With HSE06, with a whole hole, we obtain for triplite Mn$_2$(PO$_4$)F (element: P, hole: whole) a position of the first maximum in the first derivative of the HSE06 P K-edge XAS spectrum of 2149.1 eV, a P K-edge first-peak energy (HSE06) of 2151.2 eV, a HSE06 σ$_{abs}$ at the first P K-edge XAS peak of 0.646 Mb and a position of the phosphorus K-edge absorption maximum calculated with HSE06 of 2151.2 eV.